[hybrid DFT (HSE06)] ZnSc2O in R-3m: frequency of the lowest Γ-point optical mode (negative values denote imaginary frequencies) = 138.7 1/cm